First-principles data

triclinic ZnNiSb2O5 (space group P-1) by r2SCAN+U+rVV10 -> heat of formation -1.33 eV per atom
trigonal HfAlC (space group P3) by DFT (PBEsol) -> heat of formation -0.63 eV per atom